| Crystal | Symmetry | Functional | Result |
|---|---|---|---|
| SbSe | P-3m1, #164 | r2SCAN+rVV10 | ⟨ωph⟩ 105 1/cm; Debye temperature from the mean lattice vibrational frequency 201 K; widest gap in the phonon density of states 0 1/cm; phonon zero-point energy EZP 19.5 meV atom⁻¹; isochoric specific heat capacity (298 K) 0.242 J/(g K) |
| WNiP2 | P63/mmc, #194 | r²SCAN | W-projected mean phonon frequency 152 1/cm; Ni-projected mean phonon frequency 187 1/cm; P-projected mean phonon frequency 348 1/cm |
| BaLaBS4 | P21/m, #11 | r²SCAN | Ba-projected mean phonon frequency 80 1/cm; La-projected mean phonon frequency 106 1/cm; B-projected mean phonon frequency 549 1/cm; S-projected mean phonon frequency 234 1/cm |
| Ba2CrN3 | P-1 | r²SCAN | Ba-projected mean phonon frequency 97 1/cm; Cr-projected mean phonon frequency 380 1/cm; N-projected mean phonon frequency 443 1/cm |
| Cu2CoO3 | Pmmn, #59 | r2SCAN+U | Cu-projected mean phonon frequency 211 1/cm; Co-projected mean phonon frequency 192 1/cm; O-projected mean phonon frequency 407 1/cm |
| SrCaMo2O8 | I-4m2, #119 | r²SCAN | Sr-projected mean phonon frequency 150 1/cm; Ca-projected mean phonon frequency 177 1/cm; Mo-projected mean phonon frequency 296 1/cm; O-projected mean phonon frequency 420 1/cm |
| FePdPt2O6 | Cmmm, #65 | r2SCAN+U | Fe-projected mean phonon frequency 170 1/cm; Pd-projected mean phonon frequency 219 1/cm; Pt-projected mean phonon frequency 204 1/cm; O-projected mean phonon frequency 522 1/cm |
| CsBeCl3 | C2/m | r2SCAN+rVV10 | Cs-projected mean phonon frequency 56 1/cm; Be-projected mean phonon frequency 498 1/cm; Cl-projected mean phonon frequency 164 1/cm |
| GaCrSbO6 | P42nm, #102 | r2SCAN+U | Ga-projected mean phonon frequency 225 1/cm; Cr-projected mean phonon frequency 338 1/cm; Sb-projected mean phonon frequency 232 1/cm; O-projected mean phonon frequency 480 1/cm |
| EuCl3·6H2O | P2/c, #13 | r2SCAN+rVV10 | Eu-projected mean phonon frequency 121 1/cm; O-projected mean phonon frequency 395 1/cm; H-projected mean phonon frequency 1631 1/cm; Cl-projected mean phonon frequency 137 1/cm |
| MoO2Te | P-1 | r2SCAN+U | Mo-projected mean phonon frequency 204 1/cm; O-projected mean phonon frequency 403 1/cm; Te-projected mean phonon frequency 99 1/cm |
| 6H-BaRuO3 | P63/mmc | r²SCAN | ⟨ωph⟩ 287 1/cm; Debye temperature from the mean lattice vibrational frequency 550 K; widest gap in the phonon density of states 26 1/cm; phonon zero-point energy EZP 53.3 meV atom⁻¹; isochoric specific heat capacity (298 K) 0.361 J/(g K) |
| cesium nitrate | P31, #144 | r²SCAN | Cs-projected mean phonon frequency 58 1/cm; N-projected mean phonon frequency 931 1/cm; O-projected mean phonon frequency 444 1/cm |
| spinel lithium tetrachlorozincate | - | r²SCAN | Li-projected mean phonon frequency 240 1/cm; Zn-projected mean phonon frequency 147 1/cm; Cl-projected mean phonon frequency 167 1/cm |
| Ti2Se | Pnma, #62 | r²SCAN | Ti-projected mean phonon frequency 221 1/cm; Se-projected mean phonon frequency 190 1/cm |
| Y3MnGaS7 | P63, #173 | r²SCAN | Y-projected mean phonon frequency 133 1/cm; Mn-projected mean phonon frequency 149 1/cm; Ga-projected mean phonon frequency 189 1/cm; S-projected mean phonon frequency 240 1/cm |
| HgCd7Te8 | F-43m, #216 | r2SCAN+rVV10 | Hg-projected mean phonon frequency 59 1/cm; Cd-projected mean phonon frequency 95 1/cm; Te-projected mean phonon frequency 108 1/cm |
| AlZr3N2 | P63/mmc, #194 | r²SCAN | Al-projected mean phonon frequency 220 1/cm; Zr-projected mean phonon frequency 194 1/cm; N-projected mean phonon frequency 477 1/cm |
| Ga2Ti7O6 | C2/m, #12 | r²SCAN | ⟨ωph⟩ 325 1/cm; Debye temperature from the mean lattice vibrational frequency 623 K; widest gap in the phonon density of states 23 1/cm; phonon zero-point energy EZP 60.4 meV atom⁻¹; isochoric specific heat capacity (298 K) 0.527 J/(g K) |
| CuS3O9 | Cc, #9 | r²SCAN | Cu-projected mean phonon frequency 186 1/cm; S-projected mean phonon frequency 571 1/cm; O-projected mean phonon frequency 492 1/cm |
| CrSe2 | R3m | r2SCAN+rVV10 | Cr-projected mean phonon frequency 250 1/cm; Se-projected mean phonon frequency 158 1/cm |
| SrCaAuAs | F-43m | r2SCAN+rVV10 | Sr-projected mean phonon frequency 116 1/cm; Ca-projected mean phonon frequency 146 1/cm; Au-projected mean phonon frequency 48 1/cm; As-projected mean phonon frequency 114 1/cm |
| AlAsO4 | Cmmm | r²SCAN | Al-projected mean phonon frequency 425 1/cm; As-projected mean phonon frequency 324 1/cm; O-projected mean phonon frequency 547 1/cm |
| Rb2NaRhCl6 | P-3m1, #164 | r2SCAN+rVV10 | Rb-projected mean phonon frequency 64 1/cm; Na-projected mean phonon frequency 192 1/cm; Rh-projected mean phonon frequency 199 1/cm; Cl-projected mean phonon frequency 179 1/cm |
| MgMn3Te4 | P-4m2, #115 | r2SCAN+rVV10 | Mg-projected mean phonon frequency 230 1/cm; Mn-projected mean phonon frequency 155 1/cm; Te-projected mean phonon frequency 98 1/cm |
| AuScSnS3 | Cmcm, #63 | r²SCAN | Au-projected mean phonon frequency 72 1/cm; Sc-projected mean phonon frequency 188 1/cm; Sn-projected mean phonon frequency 87 1/cm; S-projected mean phonon frequency 236 1/cm |
| Cd4SeS3 | Pmn21 | r2SCAN+rVV10 | Cd-projected mean phonon frequency 99 1/cm; Se-projected mean phonon frequency 150 1/cm; S-projected mean phonon frequency 249 1/cm |
| YMoN3 | C2/c, #15 | r²SCAN | Y-projected mean phonon frequency 165 1/cm; Mo-projected mean phonon frequency 282 1/cm; N-projected mean phonon frequency 506 1/cm |
| FeF3 | Fd-3m | r2SCAN+U | Fe-projected mean phonon frequency 279 1/cm; F-projected mean phonon frequency 300 1/cm |
| Magnéli phase V5O9 | P-1, #2 | r2SCAN+U | V-projected mean phonon frequency 294 1/cm; O-projected mean phonon frequency 423 1/cm |
| SrCu2S2 | Pnma, #62 | r²SCAN | Sr-projected mean phonon frequency 116 1/cm; Cu-projected mean phonon frequency 110 1/cm; S-projected mean phonon frequency 236 1/cm |
| Zn4B6O12Se | I-43m, #217 | r²SCAN | Zn-projected mean phonon frequency 193 1/cm; B-projected mean phonon frequency 829 1/cm; O-projected mean phonon frequency 588 1/cm; Se-projected mean phonon frequency 183 1/cm |